Computed values

Within r2SCAN+U+rVV10, CuBeF4 (space group Pnma) (remark: the magnetic order is undecided) is found to have a site magnetic moment (max.) of 0.82 Bohr magnetons, a saturation magnetization of 0.00 T and a FM stabilisation energy against the most favourable competing order of 0.0 meV per magnetic atom.
Mg2NiO3 (space group P-3m1) was studied in r2SCAN meta-GGA, where its calculated electronic band gap equals 2.9 eV.
the (102) CuHgCdInS4 surface (space group I-4) was studied in r2SCAN+rVV10, where its γ_surf equals 0.6 J m-2.
Ca2RhVO6 (space group P21/c) was studied in r2SCANh, of the electrons alone, at long wavelengths, where its n equals 2.927 and its optical anisotropy Δn equals 0.062.
BeGe3O7 (space group Cmcm) was studied in r2SCAN meta-GGA, where its formation energy equals -1.9 eV/atom.
CdAs2Cl2 (space group R-3m) was studied in r2SCAN+D4, where its bulk modulus equals 23 GPa.
Within G0W0 from r2SCAN, HgZn2 (space group Cmcm) (start: r²SCAN) is found to have a G0W0 quasiparticle lifetime of electrons 2 eV above the Fermi level of 17.6 fs, a λ_IMFP of electrons at an energy of 2 eV (G0W0) of 26.2 nm, a hot-hole lifetime at 2 eV (G0W0) of 14.4 fs, an inelastic scattering length of holes at 2 eV in the G0W0 approximation of 20.2 nm and a λ_IMFP of electrons at an energy of 5 eV (G0W0) of 4.7 nm.
the (0001) Ta2PbC surface (space group P63/mmc) was studied in r2SCAN meta-GGA, where its γ_surf equals 1.1 J m-2.
Li2Zn2InGa5As8 (space group Pmm2) was studied in DFT (PBEsol), where its rigidity modulus equals 40 GPa and its E equals 100 GPa.
MgZnTi2O6 (space group R3) was studied in HSE06 hybrid DFT, where its high-frequency dielectric constant ε_∞ equals 4.44, its lowest zone-center optical phonon frequency equals 145 1/cm and its wavenumber of the highest vibrational mode at the Brillouin zone center with TO–LO splitting equals 809 1/cm.
Within DFT (PBEsol), LaMg2TaN4 (space group P3121) is found to have a calculated electronic band gap of 2.4 eV.
Within r2SCAN meta-GGA, the (001) surface of CoPt (space group Pmma) is found to have a workfunction of 5.1 eV.
Na6BaSn2O6 (space group R-3) was studied in r2SCAN meta-GGA, where its rigidity modulus equals 20 GPa and its E equals 53 GPa.
Ti4AlSiN2 (space group Amm2) was studied in r2SCAN meta-GGA, where its formation energy equals -1.2 eV/atom.
Within AMSET without the carriers' screening of phonons (r2SCAN's bands fitted to HSE06's, with spin-orbit coupling), AuAlGeTe4 (space group I-4) (temperature: 600, bands: hse06, carriers: holes, doping: 19) is found to have a hole mobility at 600 K (AMSET) of 173 cm² V⁻¹ s⁻¹, a hole drift mobility along the second-best axis at T = 600 K from AMSET of 190 cm² V⁻¹ s⁻¹, a fraction of hole scattering due to polar phonons in the pure crystal at 600 K of 89 %, a 1/τ_POP (holes, pure crystal, 600 K) of 26.3 per ps, a hole drift mobility μ computed using AMSET at a carrier density of 10¹⁹ cm⁻³ and 600 K of 109 cm² V⁻¹ s⁻¹ and a hole conductivity σ_p from AMSET (10¹⁹ holes/cm³, 600 K) of 174 S/cm.
Within r2SCAN0, CsScHf7O16 (space group P1) is found to have a ρ_calc of 7.48 g/cm^3 and a formation energy ΔE_cp relative to the most competing phases of 38 meV per atom.
the (110) ScTiOs2 surface (space group Fm-3m) was studied in DFT (PBEsol), where its workfunction equals 4.4 eV.
the (001) Bi4Ta6Nb12O13 surface (space group P4mm) was studied in r2SCAN meta-GGA, where its γ_surf equals 0.3 J m-2.
Ga3Te2Se (space group Cmcm) (temperature: 300) was studied in r2SCAN+rVV10, where its lattice thermal conductivity κ_L in the c direction at 300 K from the phonon BTE with the r2SCAN functional equals 1.39 W/mK.
Within r2SCAN meta-GGA, the (230) wurtzite-derived Zn3MoN4 surface is found to have a γ_surf of 1.1 J m-2.
the (100) Pd2P3S surface (space group C2/c) was studied in r2SCAN+rVV10, where its γ_surf equals 0.2 J m-2.
Ba3Al2TiO4(BO3)2F2 (space group Amm2) was studied in r2SCAN meta-GGA, where its static dielectric constant equals 20.
BAs (space group P42/mnm) was studied in r2SCAN meta-GGA, where its net spin moment equals 0.0 μB per atom.
Within r2SCAN+DMFT at 600 K with no U on the anions and a fixed double counting, paramagnetic, from the conductivity under 0.5 eV, Li2Mn2GeAs (space group P4mm) (double counting: fixed, bands: r2scan, kelvin: 600, wavelength: 5000) is found to have an effective plasma frequency ω_p from the DMFT optical spectral weight below 0.5 eV of 2.58 eV.
Within r2SCAN meta-GGA, TiTa8Sn (space group R3m) is found to have a site magnetic moment (max.) of 0.54 Bohr magnetons, a saturation magnetization of 0.03 T, a Fermi-level spin polarization magnitude of 6 % and a FM stabilisation energy against the most favourable competing order of 5.2 meV per magnetic atom.
rutile HfO2 (space group P42/mnm) was studied in a fit to the RPA's screening (on r2SCAN's bands), where its inverse screening radius equals 1.45 Å⁻¹.
Within r2SCAN meta-GGA, the (121) NaSrI2Br surface (space group Pnma) is found to have a γ_surf of 0.2 J m-2.
BaFeN3 (space group Amm2) was studied in r2SCAN meta-GGA, where its ρ_calc equals 4.58 g/cm^3, its formation energy ΔE_cp relative to the most competing phases equals 272 meV per atom and its cohesion energy equals 4.48 eV/atom.
Within r2SCANh, of the electrons alone, at long wavelengths, BaTaNbO6 (space group P63) is found to have an optical anisotropy Δn of 0.250 and a n of 1.919.
Within rev-vdW-DF2, GeSbSe (space group C2/m) is found to have a net spin moment of 0.0 μB per atom.
the (011) CaFeSbO5 surface (space group C2/c) was studied in r2SCAN+U (remark: perhaps lowered by a distortion), where its γ_surf equals 1.2 J m-2.
Ba3Al2Bi4 (space group C2/c) (temperature: 900, bands: hse06, carriers: holes, doping: 19) was studied in r2SCAN's bands fitted to HSE06's (with spin-orbit coupling), where its input bandgap (HSE06+SOC) equals 0.32 eV.